Q: What does HISS give for substitutional N at the O site in amorphous Ga2O3 (averaged over sites) (remark: a learned potential made the glass; not checked against measurements, and a related check on crystals missed; a single hole may be bound too weakly)?
A: The (+/0) donor level below the conduction band is 2.18 eV, the (0/-) acceptor level below the conduction band is 1.86 eV, the (+/0) donor level above the valence band is 2.42 eV and the (0/-) acceptor level above the valence band is 2.75 eV.